Simulation summary

According to r2SCAN+rVV10 with HSE06 band edges, Ni(111)/scheelite-structured BaWO4(001) has a Schottky barrier Φn of 2.25 eV. According to r2SCAN meta-GGA, IrY on amorphous Al2O3 (remark: a learned potential made the glass) has a vacuum work function of the separated metal slab of 2.83 eV and an unrelaxed work of separation of 2.67 J/m^2. At the r2SCAN with HSE06 band edges level, a TiGe2/Si(001) Schottky junction shows a Schottky barrier Φn of 0.281 eV and a Schottky barrier Φp of 0.838 eV. At the r2SCAN+rVV10 level, Ag(111)/Si-terminated 312 MAX-structured Ti3SiC2(0001) shows a separation work of 2.24 J/m^2, a work of adhesion (lesser of the work of separation and twice the metal surface energy) of 2.24 J/m^2, a wetting angle θ of 36.0 deg and an interlayer distance at the interface of 2.16 angstrom. At the r2SCAN+rVV10 with HSE06 band edges level, the monoclinic HfSe3(001)/orthorhombic Sn2S3(101) heterojunction shows a VBM of HfSe3 relative to Sn2S3 of -0.676 eV and a CBM of HfSe3 relative to Sn2S3 of -1.07 eV. At the r2SCAN+rVV10 level, tetragonal Cu2ZnGeS4(110) with a monoclinic SrSiO3(100) overlayer, lattice match 2 shows an ideal work of separation (W_sep) of 0.754 J/m^2, a closest atomic contact across the interface of 1.91 angstrom and an interface dipole of -1.53 eV. According to r2SCAN+rVV10 with HSE06 band edges, the cubic GaP(111)A/cubic CaF2(111) heterojunction, lattice match 3 has a VBM of GaP relative to CaF2 of 5.72 eV and a CBM of GaP relative to CaF2 of -1.56 eV. According to r2SCAN+rVV10, rhombohedral KLaS2(10-14) with a cubic ScPt3(100) overlayer (remark: this method failed a lab check: work of separation) has an ideal work of separation (W_sep) of 1.32 J/m^2.